DFT results

We ran PBEsol on PtFe3 (P4/mmm) and found that its minimum optical phonon frequency ω_min at the Γ point (imaginary modes negative) is 139.6 cm-1.

When a two-dimensional structure of HfS2 (hafnium(IV) sulfide) (+3% in-plane biaxial strain) is calculated with PBEsol, the minimum optical phonon frequency ω_min at the Γ point (imaginary modes negative) is 141.6 cm-1.

When TiS2 (titanium disulphide) (P-3m1) (-1.2% (0001) biaxial strain) is calculated with r2SCAN+rVV10, the minimum optical phonon frequency ω_min at the Γ point (imaginary modes negative) is 157.2 cm-1.

When PdCoGeSi (Pm) is calculated with SevenNet-0 (machine-learned potential), the minimum optical phonon frequency ω_min at the Γ point (imaginary modes negative) is 88.34 cm-1.

When 3R-MoSSe is calculated with optB88-vdW, the minimum optical phonon frequency ω_min at the Γ point (imaginary modes negative) is 199.2 cm-1.

When YInN2 (P3m1) (in the unit cell of ScInN2) is calculated with PBE, the minimum optical phonon frequency ω_min at the Γ point (imaginary modes negative) is 89.45 cm-1.

When a sheet of CrOBr is calculated with PBEsol, the minimum optical phonon frequency ω_min at the Γ point (imaginary modes negative) is 53.59 cm-1.

We ran SevenNet-0 (machine-learned potential) on AgCu2Ti (F-43m) and found that its minimum optical phonon frequency ω_min at the Γ point (imaginary modes negative) is 86.58 cm-1.

When ordered Ta0.5Nb0.5C (P-6) is calculated with PBEsol, the minimum optical phonon frequency ω_min at the Γ point (imaginary modes negative) is 99.14 cm-1.

When a sheet of WS2 (+1.6% biaxial strain in its plane) is calculated with WC, the minimum optical phonon frequency ω_min at the Γ point (imaginary modes negative) is 288.9 cm-1.

We ran PET-OMAD-S (machine-learned potential) on YScAl2P4 (R-3m) and found that its minimum optical phonon frequency ω_min at the Γ point (imaginary modes negative) is 42.88 cm-1.

We ran PBE+D3(BJ) on ordered AuBr0.5I0.5 (Amm2) and found that its minimum optical phonon frequency ω_min at the Γ point (imaginary modes negative) is 45.44 cm-1.

When IrAgCuIn (Pmmm) is calculated with SevenNet-0 (machine-learned potential), the minimum optical phonon frequency ω_min at the Γ point (imaginary modes negative) is 81.02 cm-1.

We ran LDA on cubic perovskite silver metaniobate and found that its minimum optical phonon frequency ω_min at the Γ point (imaginary modes negative) is -148.7 cm-1.

We ran MACE-MPA-0 (machine-learned potential) on AgBiSeTe (R3m) and found that its minimum optical phonon frequency ω_min at the Γ point (imaginary modes negative) is 21.98 cm-1.

We ran MEAM (force field) on gamma-titanium monoaluminide (-2.4% (100) biaxial strain) and found that its minimum optical phonon frequency ω_min at the Γ point (imaginary modes negative) is 249.1 cm-1.

We ran MACE-MPA-0 (machine-learned potential) on FeBC (P-6m2) and found that its minimum optical phonon frequency ω_min at the Γ point (imaginary modes negative) is -146.1 cm-1.

We ran PBE on GaInAsSb (R3m) and found that its minimum optical phonon frequency ω_min at the Γ point (imaginary modes negative) is 43.28 cm-1.

When Mg2Zn3STe4 (Cm) is calculated with PET-MAD-S 1.6 (machine-learned potential), the minimum optical phonon frequency ω_min at the Γ point (imaginary modes negative) is 42.53 cm-1.

We ran PET-MAD-S 1.6+D3(BJ) (machine-learned potential) on Ba2PbSnCl8 (P4mm) and found that its minimum optical phonon frequency ω_min at the Γ point (imaginary modes negative) is -25.45 cm-1.

When Cs2NaGaCl6 (P4/mmm) is calculated with PET-OMat-S (machine-learned potential), the minimum optical phonon frequency ω_min at the Γ point (imaginary modes negative) is -192.8 cm-1.

When NaLi2Bi3S6 (C2/m) is calculated with PBE, the minimum optical phonon frequency ω_min at the Γ point (imaginary modes negative) is -28.92 cm-1, the ε_∞ (isotropic average) is 9.067 and the zero-frequency electronic refractive index (directional average) is 3.011.

When MoSTe (R3m) (-1.5% (0001) biaxial strain) is calculated with PET-OMAD-S+D3(BJ) (machine-learned potential), the minimum optical phonon frequency ω_min at the Γ point (imaginary modes negative) is 147.3 cm-1.

When Al2Pb (I4/mmm) is calculated with rev-vdW-DF2 (remark: doubtful: it relaxed to a cell whose proportions differ from the given one's by over 8%), the minimum optical phonon frequency ω_min at the Γ point (imaginary modes negative) is 24.72 cm-1.

We ran PET-OMAD-S+D3(BJ) (machine-learned potential) on Al2GaNP2 (P3m1) (at 1.5 GPa) and found that its minimum optical phonon frequency ω_min at the Γ point (imaginary modes negative) is 75.51 cm-1.

When GeSSe (P3m1) is calculated with r2SCAN+rVV10, the minimum optical phonon frequency ω_min at the Γ point (imaginary modes negative) is 150.0 cm-1.

We ran PBEsol on La4Y2O9 (R3) (+1% (0001) biaxial strain) and found that its minimum optical phonon frequency ω_min at the Γ point (imaginary modes negative) is 84.28 cm-1.

When CrZrHfN3 (I4mm) is calculated with MACE-MPA-0 (machine-learned potential), the minimum optical phonon frequency ω_min at the Γ point (imaginary modes negative) is 113.0 cm-1.

We ran PBEsol on ZrGeO4 (zirconium orthogermanate) (I-4m2) (P = 8 GPa) and found that its minimum optical phonon frequency ω_min at the Γ point (imaginary modes negative) is 160.5 cm-1, its ε_∞ (isotropic average) is 4.340, its zero-frequency electronic refractive index (directional average) is 2.083 and its linear birefringence (e-ray index minus o-ray index) is 0.019.

We ran PET-OMat-S (machine-learned potential) on ordered PdGe0.5Si0.5 (Pmma) and found that its minimum optical phonon frequency ω_min at the Γ point (imaginary modes negative) is 23.24 cm-1.

When a two-dimensional structure of ordered GaSe0.5S0.5 is calculated with PBEsol, the minimum optical phonon frequency ω_min at the Γ point (imaginary modes negative) is 60.42 cm-1.

We ran PBE on RbO3I (R3m) and found that its minimum optical phonon frequency ω_min at the Γ point (imaginary modes negative) is 66.67 cm-1, its ε_∞ (isotropic average) is 3.375, its zero-frequency electronic refractive index (directional average) is 1.837 and its linear birefringence (e-ray index minus o-ray index) is -0.135.